spin-polarised G0W0 from HSE06 run on magnesium aluminum chromium sulfide Mg₂AlCr₃S₈ (R-3m) finished: energy of the lowest unoccupied d state relative to the CBM (G0W0 on HSE06) = 0.00 eV
spin-polarised G0W0 from HSE06 run on aluminum vanadium oxide Al₂VO₅ (Cmcm) finished: energy of the lowest unoccupied d state relative to the CBM (G0W0 on HSE06) = 0.00 eV
spin-polarised G0W0 from HSE06 run on zinc vanadium oxide ZnVO₃ (C2/c) finished: energy of the lowest unoccupied d state relative to the CBM (G0W0 on HSE06) = 0.00 eV
spin-polarised G0W0 from HSE06 run on wurtzite cobalt(II) oxide finished: energy of the lowest unoccupied d state relative to the CBM (G0W0 on HSE06) = 1.71 eV